PBEsol+D3 run on InSbSeTe2, neutral Te vacancy (next to 3 In) in a sheet, 35-atom cell (remark: doubtful) finished: CBM depth below vacuum = 4.36 eV
HSE06 run on Zr6RuTeSe in P-6, hexagonal finished: K_0 = 128 GPa
rMS-RPBEl run on FeSi in Pm-3m, cubic, nickel at the iron position, 1 out of 16 (remark: doubtful: the average over energy may be far from the value at the Fermi level itself, and can even change the other way) finished: density of states N(E) averaged over approximately E_F ± 0.4 eV = 0.358 states/eV per atom
r²SCAN-L run on Ta11CdS24 in P-62m, hexagonal finished: density of states N(E) averaged over approximately E_F ± 0.4 eV = 0.472 states/eV per atom
PET-OMat-S (machine-learned potential) run on theta-Al2Cu in I4/mcm, (101) surface, 7.5 Å film finished: surface energy σ = 1.06 J/m2
r2SCAN run on Li4Ca3Si2N6 in C2/m, monoclinic, neutral lithium on the calcium site (8-fold site), 30-site supercell finished: average nearest-neighbor outward relaxation at the defect site = -0.025 Å, max. displacement of host atoms = 0.200 Å
PET-OMat-S (machine-learned potential) run on Pd8ZnIn2 in C2/m finished: Hill-averaged shear modulus G_H = 39.25 GPa, VRH-averaged elastic modulus E = 107.5 GPa, ν (Hill average) = 0.369, longitudinal wave velocity of the polycrystalline aggregate = 4.197 km s⁻¹, polycrystalline shear wave velocity = 1.913 km s⁻¹, θ_D from the mean sound velocity = 254.1 K
PBEsol run on Mg4Pb4Te3SSe4 in P1, triclinic finished: hole effective mass m_h* harmonically averaged over directions = 0.555 m0, mixing energy relative to MgPbSSe and MgPbTeSe in the C2/m structure = 7.178 meV per atom
r2SCAN run on CaAg2Ga in Pnma, orthorhombic, (100) facet, film thickness 11.6 Å finished: surface energy σ = 0.94 J/m2
r²SCAN+SOC run on RhPt2Ga2 in P-3m1, trigonal, (10-11) facet, film thickness 8.8 Å finished: surface energy σ = 1.54 J/m2
LDA run on Cd2SnO4 in Pbam, Si substituting for Cd, 1 in 8 (remark: doubtful) finished: total spin moment per cell = 0.462 μ_B, largest local magnetic moment (spin contribution) = 0.129 μ_B
sX-LDA run on Na4InBr5 in I4/m, tetragonal, (100) facet, film thickness 4.8 Å finished: ionization potential (IP) = 5.06 eV
PBEsol run on LaScCu4 in P6/mmm, (10-10) surface, 14.6 Å film finished: vacuum work function = 4.03 eV
r2SCAN run on La2Lu2Te2SeS in P2/m, monoclinic finished: formation energy from the elements = -1.78 eV atom⁻¹
r²SCAN+SOC run on ZrIr in Cmcm, orthorhombic, (001) facet, film thickness 4.3 Å finished: vacuum work function = 3.90 eV
r²SCAN+D3(BJ)-ATM run on Sc2BiO in P4/nmm, neutral Sc vacancy (10-fold site), 32-atom cell, from the pure elements finished: defect formation energy = 1.26 eV
HSEsol run on NbRuP in Pnma, orthorhombic, (001) facet, film thickness 3.6 Å (remark: doubtful: it includes the strain energy of another functional's geometry) finished: surface energy σ = 2.89 J/m2
PBEsol run on Hf2Fe2Zn in P4/mbm, neutral Hf vacancy, 30-atom cell finished: density of states N(E) averaged over approximately E_F ± 0.4 eV = 0.970 states/eV per atom, spin polarization near the Fermi level = -11.91 %, largest local magnetic moment (spin contribution) = 2.749 μ_B
PET-MAD-S 1.6 (machine-learned potential) run on Zr2Ti2Se5Te3 in P1, triclinic, neutral titanium vacancy, relative to the pure elements, supercell of 36 atoms (remark: doubtful: it includes the strain energy of another functional's geometry) finished: defect formation energy = 5.05 eV
r²SCAN+SOC run on BaThSb2 in R-3m, (11-20) surface, 4.6 Å film (remark: doubtful: it includes the strain energy of another functional's geometry) finished: surface energy σ = 0.70 J/m2
optB86b-vdW run on WTiMo2Se8 in Pmm2, neutral Mo interstitial, 24-atom cell (remark: doubtful: the average over energy may be far from the value at the Fermi level itself, and can even change the other way) finished: density of states N(E) averaged over approximately E_F ± 0.4 eV = 0.125 states/eV per atom
r²SCAN+D4+SOC run on In2Ga3As2Sb3 in Imm2, orthorhombic finished: computed E_gap = 0.00 eV
r2SCAN run on InCu3Ga4O8 in Pmm2, orthorhombic, lead at the gallium position (site 1 of 2), 1 out of 8 finished: ΔE_sub = 4.81 eV
HSE06 run on BaSrCaRuO6 in F-43m, cubic (remark: not the ground state) finished: net spin moment = 0.20 μB per atom